DFT results

Task: estimate the GGA-PBE result for TiMoN [P3m1].
Answer: DOS within ~0.2 eV of EF 0.401 states/eV per atom and average Fermi velocity 4.932 10⁵ m/s

Task: estimate the MS2 result for SnCdS₂ [P4mm, tetragonal] (remark: doubtful).
Answer: DOS within ~0.2 eV of EF 0.087 states/eV per atom

Task: estimate the GGA-PBE result for Li₂Ag₃In₃ [Cm, monoclinic] (+1.5% biaxial strain in the (001) plane) (remark: doubtful: the k-mesh, or the interpolation on it, may be too coarse).
Answer: DOS within ~0.2 eV of EF 0.309 states/eV per atom

Q: What does DFT-LDA give for Ga₄NPAs₂ [Pmm2, orthorhombic]?
A: The DOS within ~0.2 eV of EF is 0.201 states/eV per atom.

Task: estimate the GGA-PBEsol result for Ru7Co [Pmmm] (+2.4% biaxial strain in the (001) plane).
Answer: DOS within ~0.2 eV of EF 1.244 states/eV per atom, spin polarization near the Fermi level -7.93 % and largest single-site spin moment (m_max) 1.441 μ_B

Q: What does GGA-PBE give for Zr₂Nb₂MoC₅ [R3̄m, rhombohedral] (-1.5% biaxial strain in the (11-20) plane)?
A: The DOS within ~0.2 eV of EF is 0.328 states/eV per atom, the strain energy per atom is 9.731 meV/atom and the direction-averaged in-plane stress σip (positive for tension) is -8.952 GPa.

Task: estimate the GGA-PBE result for Ni₄GeSi₃ [R3, rhombohedral] (-2.4% biaxial strain in the (0001) plane).
Answer: DOS within ~0.2 eV of EF 0.409 states/eV per atom, strain energy per atom 10.81 meV/atom and direction-averaged in-plane stress σip (positive for tension) -6.036 GPa

Q: What does GGA-PBE give for Pd₈PI [P4̄, tetragonal] (+2% uniaxial strain along [110])?
A: The DOS within ~0.2 eV of EF is 0.486 states/eV per atom, the strain energy per atom is 2.041 meV/atom and the σ_uniaxial (tensile > 0) is 1.953 GPa.